Relaxed structures from a DFT study of interstitial Cu at the Sb core of the 90° Shockley partial in GaSb (F-43m)

They can include metastable forms and reference structures, such as a clean host or a free molecule. Learned potentials proposed many of the starting structures, and made any amorphous part.

The defect in the dipole's cell (CuGa288Sb288, charge -1), relaxed in r2SCAN:
577
Lattice="21.2393 -21.3152 0.0118 23.7565 21.3152 -0.032 0 0 17.3492" pbc="T T T"
Sb 22.122 -18.205 0.012
Ga 24.596 -17.303 0.01
Sb 16.963 -14.65 0.006
Sb 24.49 -14.646 0.007
Ga 19.475 -13.757 0.009
Ga 26.956 -13.708 0.001
Sb 11.874 -11.119 0.013
Sb 19.439 -11.095 0.007
Sb 26.924 -11.066 -0.001
Ga 21.949 -10.209 0.004
Sb 21.98 -7.55 0.008
Sb 29.435 -7.545 -0.007
Ga 16.978 -6.654 -0.001
Ga 24.487 -6.654 0.003
Ga 31.926 -6.676 0.009
Ga 9.305 -6.623 0.013
Sb 9.216 -3.958 0.016
Sb 24.599 -3.998 0.008
Sb 31.977 -4.026 0.016
Ga 4.158 -3.1 0.015
Ga 19.65 -3.115 0.002
Ga 27.104 -3.091 -0.003
Sb 19.995 -0.467 0.002
Sb 41.465 -0.473 -0.013
Sb 27.398 -0.442 -0.001
Ga 1.262 0.455 0.042
Ga 22.506 0.453 -0.009
Sb 38.331 3.035 -0.002
Sb 22.841 3.101 0
Sb 30.392 3.089 -0.006
Sb 15.511 3.235 -0.002
Ga 33.002 3.881 0.045
Ga 25.366 4.008 0.001
Ga 40.83 4.006 -0.019
Ga 17.99 4.051 0
Sb 33.072 6.583 0.012
Sb 18.064 6.683 0
Sb 25.491 6.666 -0.001
Ga 35.606 7.493 -0.017
Ga 20.548 7.562 -0.006
Ga 28.012 7.553 0.004
Sb 20.576 10.208 -0.005
Sb 28.058 10.215 -0.004
Ga 15.612 11.05 0.011
Ga 23.062 11.107 -0.011
Ga 30.577 11.097 0.005
Sb 15.594 13.685 0.042
Sb 23.03 13.762 -0.016
Sb 30.556 13.767 -0.01
Ga 18.07 14.561 -0.02
Ga 25.52 14.657 -0.016
Sb 25.421 17.314 -0.022
Ga 20.428 18.174 -0.015
Sb 3.796 -0.443 0.101
Ga 8.604 0.433 0.075
Ga 34.49 -3.281 0.154
Ga 14.942 0.676 0.342
Sb 35.014 -0.715 0.715
Ga 12.654 0.666 1.339
Sb 37.648 -0.685 1.941
Sb 13.227 -3.865 2.001
Sb 11.871 3.158 2.021
Sb 30.626 -11.089 2.141
Ga 13.173 -6.555 2.091
Ga 15.855 -3.05 2.143
Sb 31.039 -0.471 2.106
Ga 7.03 4.061 2.12
Ga 14.281 4.151 2.131
Sb 36.872 6.555 2.148
Ga 9.415 7.599 2.094
Ga 24.139 18.193 2.148
Sb 18.385 -18.196 2.174
Ga 20.875 -17.293 2.179
Sb 20.75 -14.641 2.174
Sb 28.189 -14.616 2.151
Ga 15.646 -13.807 2.176
Ga 23.243 -13.753 2.172
Sb 15.645 -11.117 2.168
Sb 23.201 -11.098 2.169
Ga 33.126 -10.276 2.154
Ga 10.619 -10.172 2.185
Ga 18.17 -10.215 2.179
Ga 25.691 -10.196 2.171
Sb 33.116 -7.651 2.157
Sb 10.635 -7.472 2.175
Sb 18.207 -7.541 2.186
Sb 25.717 -7.545 2.169
Ga 20.735 -6.663 2.179
Ga 28.212 -6.66 2.16
Sb 5.464 -3.966 2.192
Sb 20.855 -4 2.188
Sb 28.301 -4.005 2.162
Ga 38.027 -3.297 2.165
Ga 23.381 -3.096 2.175
Ga 30.796 -3.132 2.183
Ga 7.971 -3.019 2.229
Sb 16.403 -0.433 2.244
Sb 23.661 -0.443 2.188
Ga 18.895 0.439 2.205
Ga 26.185 0.473 2.155
Ga 42.572 0.476 2.168
Sb 4.596 3.104 2.169
Sb 19.14 3.094 2.171
Sb 26.602 3.113 2.172
Ga 36.918 3.842 2.158
Ga 21.635 3.997 2.172
Ga 29.17 3.991 2.18
Sb 21.758 6.653 2.165
Sb 29.274 6.659 2.174
Sb 14.347 6.761 2.163
Ga 31.826 7.503 2.193
Ga 16.844 7.558 2.167
Ga 24.255 7.561 2.167
Sb 16.857 10.189 2.175
Sb 24.303 10.221 2.162
Sb 31.862 10.199 2.171
Ga 19.334 11.08 2.166
Ga 26.807 11.119 2.162
Sb 19.304 13.723 2.164
Sb 26.791 13.781 2.157
Ga 21.775 14.63 2.157
Ga 29.299 14.685 2.162
Sb 21.674 17.281 2.15
Sb 23.821 20.854 2.17
Ga 35.6 -6.832 2.257
Sb 35.58 -4.207 2.343
Ga 5.1 0.462 2.253
Sb 34.26 3.009 2.257
Sb 7.688 -0.354 2.415
Ga 33.499 0.451 2.549
Sb 12.664 -0.381 3.869
Ga 12.081 -2.977 4.224
Sb 41.264 -0.468 4.249
Ga 38.697 0.443 4.196
Ga 10.668 4.113 4.221
Sb 10.652 6.742 4.248
Sb 22.128 -18.202 4.349
Ga 24.603 -17.301 4.35
Sb 16.966 -14.656 4.339
Sb 24.48 -14.652 4.342
Ga 19.478 -13.764 4.341
Ga 26.958 -13.761 4.335
Sb 11.878 -11.114 4.348
Sb 19.445 -11.103 4.34
Sb 26.906 -11.116 4.334
Ga 14.39 -10.166 4.326
Ga 21.954 -10.216 4.339
Ga 29.388 -10.244 4.318
Sb 21.989 -7.557 4.339
Sb 29.381 -7.613 4.328
Sb 14.409 -7.471 4.301
Ga 31.882 -6.839 4.327
Ga 24.491 -6.654 4.337
Sb 31.875 -4.223 4.322
Sb 24.606 -3.999 4.336
Ga 27.11 -3.1 4.33
Sb 27.371 -0.446 4.323
Ga 29.873 0.438 4.271
Ga 1.273 0.463 4.342
Sb 15.427 3.101 4.276
Sb 22.849 3.104 4.343
Sb 38.318 3.084 4.307
Sb 8.203 3.231 4.324
Ga 17.916 3.975 4.331
Ga 25.372 4.015 4.338
Ga 40.839 3.999 4.303
Sb 18.033 6.627 4.331
Sb 25.503 6.678 4.334
Ga 20.52 7.527 4.332
Ga 35.62 7.5 4.328
Ga 13.125 7.605 4.332
Ga 28.024 7.576 4.333
Sb 13.118 10.227 4.335
Sb 20.562 10.179 4.329
Sb 28.082 10.246 4.329
Ga 23.047 11.09 4.331
Ga 30.608 11.149 4.329
Sb 23.021 13.746 4.327
Sb 30.622 13.836 4.323
Ga 18.065 14.586 4.34
Ga 25.508 14.643 4.323
Sb 25.4 17.298 4.318
Ga 20.427 18.194 4.31
Ga 16.955 -6.613 4.354
Ga 9.391 -6.502 4.353
Sb 39.237 -4.085 4.359
Sb 17.04 -3.94 4.366
Sb 9.418 -3.791 4.357
Ga 4.127 -3.114 4.35
Ga 19.613 -3.091 4.355
Sb 3.777 -0.454 4.357
Sb 19.956 -0.442 4.439
Ga 15.147 0.428 4.392
Ga 22.494 0.455 4.39
Sb 30.415 3.064 4.359
Ga 33.04 3.896 4.441
Sb 33.08 6.592 4.39
Ga 15.624 11.021 4.354
Sb 15.615 13.644 4.387
Ga 34.296 -3.297 4.494
Ga 8.798 0.666 4.689
Sb 33.788 -0.7 4.988
Ga 11.077 0.656 5.695
Sb 31.17 -0.657 6.292
Sb 37.691 -0.505 6.407
Ga 42.5 0.451 6.435
Sb 11.815 3.147 6.37
Ga 9.426 7.582 6.438
Sb 18.358 -18.209 6.511
Ga 20.855 -17.309 6.516
Sb 20.737 -14.652 6.516
Sb 28.186 -14.607 6.52
Ga 23.233 -13.766 6.514
Ga 15.699 -13.749 6.507
Sb 15.673 -11.077 6.492
Sb 23.189 -11.109 6.512
Sb 30.63 -11.097 6.485
Ga 10.621 -10.172 6.517
Ga 18.194 -10.2 6.507
Ga 25.679 -10.214 6.502
Ga 33.118 -10.244 6.516
Sb 25.699 -7.565 6.507
Sb 33.109 -7.62 6.524
Sb 10.635 -7.475 6.519
Sb 18.23 -7.537 6.503
Ga 20.755 -6.659 6.508
Ga 28.193 -6.699 6.501
Ga 13.169 -6.558 6.492
Sb 28.255 -4.055 6.505
Sb 5.439 -4.002 6.508
Sb 20.878 -4.002 6.506
Sb 13.216 -3.866 6.481
Ga 30.748 -3.259 6.479
Ga 37.966 -3.171 6.491
Ga 7.932 -3.05 6.505
Ga 23.405 -3.099 6.509
Sb 23.743 -0.451 6.526
Ga 26.254 0.477 6.514
Sb 4.595 3.118 6.51
Sb 19.11 3.088 6.51
Sb 26.604 3.123 6.508
Ga 14.298 4.01 6.462
Ga 21.619 3.987 6.504
Ga 29.157 4.006 6.498
Ga 37.032 3.978 6.513
Ga 7.04 4.073 6.52
Sb 21.748 6.647 6.503
Sb 36.947 6.649 6.493
Sb 14.323 6.66 6.483
Sb 29.271 6.672 6.503
Ga 16.817 7.508 6.5
Ga 24.249 7.551 6.5
Ga 31.808 7.551 6.525
Sb 16.852 10.143 6.512
Sb 24.298 10.209 6.498
Sb 31.855 10.23 6.505
Ga 19.328 11.053 6.498
Ga 26.802 11.104 6.496
Sb 19.309 13.698 6.494
Sb 26.779 13.763 6.491
Ga 21.771 14.641 6.49
Ga 29.285 14.655 6.487
Sb 21.672 17.299 6.484
Ga 24.141 18.208 6.485
Sb 23.814 20.87 6.47
Ga 35.603 -6.811 6.55
Sb 35.572 -4.183 6.599
Ga 15.807 -3.008 6.558
Sb 7.348 -0.433 6.612
Ga 18.651 0.448 6.595
Ga 4.874 0.458 6.559
Sb 34.51 3.056 6.595
Sb 16.053 -0.347 6.745
Ga 35.246 0.478 6.828
Sb 11.076 -0.411 8.201
Sb 14.445 -7.52 8.638
Sb 39.218 -4.095 8.638
Ga 11.714 -3.005 8.552
Sb 41.38 -0.469 8.635
Sb 27.548 -0.449 8.616
Ga 38.874 0.404 8.576
Ga 30.142 0.451 8.602
Sb 30.462 3.098 8.636
Ga 10.682 4.094 8.558
Sb 10.643 6.721 8.607
Ga 13.126 7.569 8.649
Ga 18.06 14.579 8.647
Ga 20.414 18.184 8.649
Sb 22.118 -18.206 8.687
Ga 24.593 -17.305 8.686
Sb 16.968 -14.646 8.682
Sb 24.486 -14.649 8.683
Ga 19.478 -13.754 8.687
Ga 26.952 -13.713 8.676
Sb 11.88 -11.102 8.69
Sb 19.443 -11.09 8.684
Sb 26.919 -11.072 8.674
Ga 14.404 -10.198 8.666
Ga 21.953 -10.205 8.682
Ga 29.41 -10.2 8.653
Sb 29.427 -7.557 8.671
Sb 21.988 -7.545 8.684
Ga 24.496 -6.651 8.682
Ga 31.92 -6.698 8.69
Ga 9.307 -6.623 8.69
Ga 16.984 -6.649 8.676
Sb 31.965 -4.052 8.685
Sb 9.217 -3.958 8.693
Sb 17.104 -3.987 8.671
Sb 24.615 -3.991 8.683
Ga 4.158 -3.1 8.689
Ga 19.656 -3.11 8.68
Ga 27.128 -3.091 8.679
Sb 20.002 -0.463 8.68
Ga 1.254 0.453 8.705
Ga 22.516 0.453 8.67
Sb 38.34 3.044 8.665
Sb 8.265 3.111 8.658
Sb 22.842 3.102 8.674
Sb 15.508 3.236 8.675
Ga 33.063 3.922 8.705
Ga 25.365 4.011 8.673
Ga 40.834 4.006 8.66
Ga 17.986 4.054 8.678
Sb 33.089 6.612 8.674
Sb 18.061 6.685 8.678
Sb 25.491 6.669 8.672
Ga 35.624 7.517 8.661
Ga 20.544 7.564 8.672
Ga 28.012 7.553 8.672
Sb 13.119 10.197 8.661
Sb 20.575 10.209 8.673
Sb 28.059 10.216 8.669
Ga 15.619 11.017 8.674
Ga 23.06 11.11 8.665
Ga 30.577 11.1 8.679
Sb 15.605 13.642 8.691
Sb 23.029 13.765 8.66
Sb 30.557 13.769 8.666
Ga 25.52 14.66 8.66
Sb 25.421 17.316 8.653
Ga 34.472 -3.279 8.809
Sb 3.791 -0.444 8.771
Ga 8.607 0.433 8.752
Ga 14.937 0.678 9.021
Sb 34.948 -0.684 9.197
Ga 12.652 0.667 10.018
Sb 37.577 -0.664 10.619
Sb 13.227 -3.865 10.677
Sb 11.87 3.158 10.698
Sb 28.187 -14.614 10.828
Ga 23.243 -13.751 10.849
Sb 15.649 -11.116 10.844
Sb 23.204 -11.096 10.847
Sb 30.622 -11.087 10.821
Ga 33.116 -10.262 10.84
Ga 25.694 -10.192 10.848
Sb 25.725 -7.541 10.849
Ga 28.22 -6.653 10.841
Ga 13.174 -6.555 10.769
Sb 28.319 -3.999 10.847
Ga 37.996 -3.277 10.819
Ga 15.855 -3.05 10.818
Sb 23.722 -0.443 10.837
Ga 26.277 0.46 10.792
Ga 42.55 0.469 10.802
Sb 4.595 3.104 10.844
Sb 19.14 3.097 10.847
Sb 26.62 3.109 10.827
Ga 36.916 3.841 10.821
Ga 21.635 3.999 10.845
Ga 29.187 3.975 10.829
Ga 7.029 4.061 10.796
Ga 14.28 4.152 10.808
Sb 29.283 6.649 10.83
Sb 36.877 6.554 10.823
Sb 21.758 6.654 10.84
Sb 14.347 6.762 10.842
Ga 9.413 7.601 10.772
Ga 16.843 7.561 10.847
Ga 24.255 7.562 10.84
Sb 24.303 10.221 10.836
Sb 31.863 10.2 10.844
Ga 19.33 11.087 10.838
Ga 26.807 11.119 10.836
Sb 19.296 13.732 10.831
Sb 26.79 13.781 10.832
Ga 21.769 14.636 10.828
Ga 29.298 14.684 10.838
Sb 21.665 17.287 10.815
Ga 24.131 18.195 10.816
Sb 23.805 20.855 10.823
Sb 18.38 -18.2 10.851
Ga 20.87 -17.294 10.857
Sb 20.749 -14.641 10.852
Ga 15.648 -13.806 10.851
Ga 10.622 -10.174 10.865
Ga 18.172 -10.212 10.855
Sb 33.107 -7.636 10.853
Sb 10.636 -7.473 10.853
Sb 18.212 -7.539 10.862
Ga 35.611 -6.878 10.887
Ga 20.742 -6.659 10.855
Sb 5.463 -3.966 10.868
Sb 20.869 -3.996 10.863
Ga 23.399 -3.093 10.852
Ga 30.819 -3.129 10.861
Ga 7.969 -3.019 10.905
Sb 31.108 -0.476 10.866
Sb 16.403 -0.434 10.917
Ga 18.893 0.442 10.878
Ga 5.095 0.462 10.925
Sb 34.267 3.008 10.903
Ga 31.83 7.505 10.861
Sb 16.854 10.192 10.855
Sb 35.59 -4.278 10.953
Sb 7.685 -0.355 11.089
Ga 33.574 0.429 11.146
Sb 12.664 -0.381 12.545
Ga 38.751 0.425 12.808
Ga 12.079 -2.977 12.899
Sb 41.317 -0.459 12.93
Sb 15.428 3.1 12.95
Ga 10.668 4.116 12.897
Sb 10.654 6.745 12.924
Sb 22.129 -18.199 13.023
Ga 24.605 -17.296 13.025
Sb 16.96 -14.668 13.015
Sb 24.487 -14.644 13.017
Ga 19.472 -13.768 13.018
Ga 26.964 -13.745 13.011
Sb 11.878 -11.127 13.027
Sb 19.444 -11.106 13.016
Sb 26.921 -11.095 13.012
Ga 14.387 -10.173 13.003
Ga 21.954 -10.215 13.016
Ga 29.403 -10.206 12.996
Sb 21.993 -7.557 13.016
Sb 29.416 -7.566 13.011
Sb 14.408 -7.477 12.977
Ga 24.496 -6.651 13.015
Ga 31.907 -6.723 13.019
Ga 16.954 -6.615 13.028
Ga 9.39 -6.504 13.029
Sb 31.937 -4.089 13.034
Sb 39.232 -4.07 13.012
Sb 24.622 -3.997 13.015
Sb 17.042 -3.942 13.038
Sb 9.416 -3.792 13.032
Ga 4.121 -3.114 13.023
Ga 19.616 -3.091 13.025
Ga 27.13 -3.095 13.021
Sb 34.989 -0.7 13.05
Sb 3.769 -0.454 13.025
Sb 27.394 -0.445 12.996
Ga 29.899 0.44 13.035
Ga 1.262 0.463 13.002
Ga 22.518 0.451 13.037
Sb 22.857 3.102 13.009
Sb 30.394 3.074 13.025
Sb 38.296 3.056 12.977
Sb 8.203 3.233 12.998
Ga 17.916 3.98 13.008
Ga 25.383 4.006 13.002
Ga 40.818 3.985 12.982
Sb 18.032 6.634 13.012
Sb 25.507 6.67 13.001
Ga 20.52 7.53 13.006
Ga 35.618 7.481 13.006
Ga 13.126 7.611 13.008
Ga 28.03 7.565 12.998
Sb 13.119 10.234 13.011
Sb 20.56 10.182 13.001
Sb 28.084 10.238 12.998
Ga 15.623 11.04 13.034
Ga 23.045 11.092 13.004
Ga 30.608 11.142 13.005
Sb 23.015 13.748 12.998
Sb 30.622 13.832 12.998
Ga 18.061 14.6 13.006
Ga 25.504 14.644 12.996
Sb 25.394 17.299 12.989
Ga 20.428 18.202 12.979
Ga 34.397 -3.241 13.073
Sb 19.972 -0.444 13.099
Ga 15.147 0.427 13.066
Ga 33.003 3.892 13.067
Sb 33.074 6.59 13.06
Sb 15.608 13.664 13.06
Ga 8.795 0.667 13.363
Ga 11.075 0.656 14.368
Cu 33.388 0.496 14.675
Sb 11.816 3.146 15.044
Sb 37.92 -0.52 15.124
Ga 42.541 0.455 15.114
Ga 14.3 4.009 15.135
Ga 9.429 7.592 15.112
Sb 18.359 -18.211 15.186
Ga 20.856 -17.307 15.19
Sb 20.741 -14.649 15.19
Sb 28.19 -14.601 15.194
Ga 15.664 -13.793 15.181
Ga 23.238 -13.758 15.188
Sb 15.655 -11.11 15.166
Sb 23.199 -11.1 15.187
Sb 30.637 -11.085 15.158
Ga 10.62 -10.179 15.192
Ga 18.178 -10.218 15.181
Ga 25.69 -10.194 15.177
Ga 33.121 -10.221 15.187
Sb 18.221 -7.551 15.177
Sb 33.121 -7.592 15.195
Sb 10.633 -7.481 15.194
Sb 25.72 -7.542 15.184
Ga 35.611 -6.769 15.236
Ga 20.746 -6.667 15.181
Ga 13.168 -6.561 15.165
Ga 28.215 -6.647 15.179
Sb 5.435 -4.002 15.18
Sb 20.872 -4.009 15.177
Sb 28.322 -3.998 15.193
Sb 13.215 -3.868 15.155
Ga 37.998 -3.199 15.181
Ga 23.399 -3.104 15.179
Ga 30.808 -3.082 15.186
Ga 7.929 -3.049 15.179
Ga 15.807 -3.01 15.23
Sb 23.725 -0.454 15.19
Sb 31.153 -0.465 15.157
Ga 4.867 0.458 15.23
Ga 26.228 0.473 15.174
Sb 4.596 3.12 15.183
Sb 19.116 3.086 15.181
Sb 26.6 3.118 15.181
Ga 36.947 3.863 15.178
Ga 21.626 3.984 15.174
Ga 29.149 4.014 15.179
Ga 7.041 4.078 15.194
Sb 21.752 6.645 15.174
Sb 36.907 6.568 15.173
Sb 14.327 6.659 15.155
Sb 29.265 6.675 15.179
Ga 16.815 7.523 15.18
Ga 24.255 7.545 15.171
Ga 31.806 7.537 15.205
Sb 16.846 10.163 15.196
Sb 24.299 10.205 15.169
Sb 31.854 10.22 15.182
Ga 19.328 11.057 15.17
Ga 26.803 11.098 15.168
Sb 19.305 13.702 15.161
Sb 26.778 13.76 15.162
Ga 21.769 14.64 15.165
Ga 29.283 14.654 15.161
Sb 21.669 17.297 15.155
Ga 24.139 18.206 15.16
Sb 23.84 20.871 15.151
Sb 35.576 -4.14 15.256
Sb 7.343 -0.433 15.284
Ga 18.662 0.446 15.259
Sb 34.359 2.937 15.266
Sb 16.06 -0.349 15.414
Ga 35.495 0.315 15.631
Sb 11.074 -0.411 16.874
Ga 11.713 -3.006 17.224
Ga 10.683 4.095 17.231
Ga 14.396 -10.21 17.338
Ga 29.415 -10.19 17.326
Sb 14.441 -7.529 17.311
Sb 39.236 -4.118 17.328
Sb 17.099 -3.992 17.344
Ga 38.997 0.433 17.314
Ga 29.913 0.463 17.261
Sb 8.267 3.113 17.331
Sb 10.646 6.723 17.279
Ga 13.13 7.568 17.317
Sb 13.124 10.197 17.323
